Simulation summary

| Formula | Space group | Case | experimental value | Theory | Remark | ΔEf [eV atom⁻¹] |
|---|---|---|---|---|---|---|
| monoclinic GaYN2 | C2/m, monoclinic | - | - | WC | doubtful: it includes the strain energy of another functional's geometry | -1.12 |
| monoclinic Ga2In3P2As3 | Cm, monoclinic | - | - | r²SCAN | - | -0.40 |
| orthorhombic Sn2BiScBa2O9 | Cmmm, orthorhombic | - | - | OFR2 | doubtful: it includes the strain energy of another functional's geometry | -2.30 |
| rhombohedral InSc2Se | R3m, rhombohedral | - | - | mBEEF | - | -1.01 |
| orthorhombic Au3CuEu2Si4 | C222, orthorhombic | - | - | GGA-PBEsol | - | -0.63 |
| SrAu4Sn | F-43m | - | - | MS0 | doubtful: it includes the strain energy of another functional's geometry | -0.45 |
| rhombohedral TlScK2Br6 | R3, rhombohedral | - | - | r²SCAN | doubtful: it includes the strain energy of another functional's geometry | -1.89 |
| monoclinic SnSi6C3Ge4 | Cm, monoclinic | - | - | LDA | - | 0.18 |
| H4Hg2P2BrCl | Pmm2 | - | - | MACE-MPA-0+D3(BJ) (machine-learned potential) | - | -0.31 |
| tetragonal PbIn2Ca | P4/mmm, tetragonal | - | - | GGA-PBEsol | - | -0.37 |
| monoclinic SnPb3SeSTe2 | Pm, monoclinic | ordered Pm structure with 40% unlike-atom pairs | - | WC | doubtful: it includes the strain energy of another functional's geometry | -0.46 |
| orthorhombic MoTaAsSb | Imm2, orthorhombic | - | - | RPA@r2SCAN | - | -0.15 |
| rhombohedral Zn6MgSe5Te2 | R3m, rhombohedral | - | - | BLYP+D3(BJ) | doubtful: it includes the strain energy of another functional's geometry | -0.58 |
| monoclinic Sn3Nb2Te10 | C2/m, monoclinic | - | - | r²SCAN | doubtful: it includes the strain energy of another functional's geometry | -0.26 |
| rhombohedral RhMoSr2O6 | R-3, rhombohedral | - | - | mBEEF | doubtful: it includes the strain energy of another functional's geometry | -2.36 |
| orthorhombic Ba4SrSe4S | Immm, orthorhombic | - | - | GGA-PBEsol | - | -2.05 |
| rock-salt ZnS | Fm-3m | - | ZnS (phase not stated): formation enthalpy -206 kJ/mol, or -1.07 eV/atom (298 K) | PET-OMAD-S (machine-learned potential) | - | -0.56 |
| TiCr2MnO8 | Cm | - | - | HSE | doubtful: it includes the strain energy of another functional's geometry | -2.07 |
| rhombohedral Au5AgCo | R3m, rhombohedral | - | - | r²SCAN | - | 0.06 |
| rhombohedral BiYRbH | R3m, rhombohedral | - | - | HSE | - | -0.53 |
| rhombohedral Fe6Si | R-3m, rhombohedral | - | - | r²SCAN | doubtful: it includes the strain energy of another functional's geometry | -0.09 |
| HfSi4C3Ge2 | Imm2 | - | - | rev-vdW-DF2 | - | 0.10 |
| Ga6AlN2As5 | Cm | - | - | LDA | doubtful: it includes the strain energy of another functional's geometry | -0.36 |
| trigonal In2PdNi2 | P3m1, trigonal | - | - | r2SCAN-L | - | -0.20 |